r2SCAN+rVV10 gives the etch step (*Si)(*SiH)Si(OH)2 + H2O(g) + NH3(g) → (*SiH)Si(OH)3 + *SiH + NH3(g) (H2O breaking the Si-Si back bond, with NH3 as the proton's relay; once the site has reacted with 1 H2O) on Si(110):H (1 H per top Si) (supercell cross-section 1.25 nm²) an outward surface dipole change per cell from before to after the step, with any gas-phase product removed of -0.10 e Å.